Simulation summary

Formula & Symmetry & Functional & Remark & Enthalpy of mixing ΔH$_{mix}$ from the P4/mmm end members Ba$_2$TiSnO$_6$ and Sr$_2$TiSnO$_6$ [meV atom⁻¹] \\
\hline
BaSrTiSnO6 & Pmmm & DFT (PBEsol) & doubtful: it includes the strain energy of another functional's geometry & 1.920 \\